First-principles data

Compound & Space group & Case & Method & Remark & Result \\
\hline
monoclinic niobium palladium telluride NbPdTe2 & P2_1/c & scheme: MBD-FI, parts: layers & HSE06+MBD-FI (on r2SCAN+rVV10's structures) & - & exfoliation energy E_exf from HSE06 with the MBD-FI dispersion correction 28.8 meV Å⁻² \\
Cu3NbTe2Se2 & Cmm2 & - & r²SCAN & - & calculated energy band gap 1.16 eV \\
orthorhombic Zn4CdSe4S & Imm2 & - & r2SCAN+rVV10 & - & bulk modulus 67 GPa \\
hexagonal gadolinium yttrium oxide GdYO2 & P6_3/mmc & Br_i & r²SCAN & with one O atom pushed out of its site, with the framework broken & binding energy of an extra bromine atom to the host lattice 0.71 eV \\
orthorhombic strontium yttrium aluminum oxide SrYAl3O7 & Cmm2 & - & r²SCAN & - & shear modulus 59 GPa; modulus of elasticity in tension 151 GPa \\
orthorhombic barium tin oxide Ba3SnO4 & Pnma & - & r²SCAN & - & formation energy per atom -2.46 eV/atom \\
Mn2CoSn & Imm2 & - & r²SCAN & - & elongation of the equilibrium crystal shape 1.05; Wulff shape flatness 1.05; weighted surface energy of the Wulff shape 1.074 J m⁻²; formation energy of a 5-nanometer particle 0.106 eV/atom; Wulff shape sphericity Ψ 0.91 \\
scheelite-type SrMoO4 & I41/a & - & a fit to the RPA's screening (on r2SCAN's bands) & - & inverse screening length 1.39 Å⁻¹ \\
orthorhombic silver indium disulfide & Pna2_1 & As_i & the study of a defect (r2SCAN, against HSE06's band edges) & - & E_f(defect) at EF = (EV + EC)/2 for the most favorable chemical potentials 2.14 eV; interstitial formation energy at mid-gap (elemental reference) 2.14 eV \\
monoclinic hafnium zirconium nitride Hf5ZrN4 & C2/m & - & r²SCAN & - & shear modulus 109 GPa; modulus of elasticity in tension 279 GPa \\
triclinic lithium tungsten oxide Li7W5O16 & P-1 & - & r2SCAN+U & - & average volume per atom 11.0 Å^3/atom \\
tetragonal rubidium silver telluride RbAg6Te2 & P4/mmm & - & r2SCAN+rVV10 & - & density 7.51 g/cm³; ΔE vs. competing phases 40 meV/atom; cohesive energy Ec 3.01 eV/atom; DOS at the Fermi level 0.15 per eV per atom \\